Computed values

rhombohedral PdNiCa₂O₆ (R-3), R-3 order with 0% unlike pairs by DFT (r2SCAN) -> energy relative to the ordered R3 structure 7.465 meV atom⁻¹
rhombohedral SnTiHfS₆ (R-3), R-3 order with 0% unlike pairs by MACE-MPA-0+D3(BJ) (machine-learned potential) (remark: doubtful: it relaxed to a cell whose proportions differ from the given one's by over 8%) -> energy relative to the ordered R3 structure 13.46 meV atom⁻¹
triclinic As₃SeS₂Cl₃ (P1), P1 order with 40% unlike pairs by PET-OMat-S (machine-learned potential) (remark: doubtful: it includes the strain energy of another functional's geometry) -> energy relative to the ordered R3 structure 71.70 meV atom⁻¹
rhombohedral SiGeSb₂Se₆ (R-3), R-3 order with 0% unlike pairs by rev-vdW-DF2 -> energy relative to the ordered R3 structure 1.562 meV atom⁻¹
rhombohedral Ni₃PtS₆ (R-3), R-3 order with 50% unlike pairs by SOGGA (remark: doubtful: it includes the strain energy of another functional's geometry) -> energy relative to the ordered R3 structure -0.572 meV atom⁻¹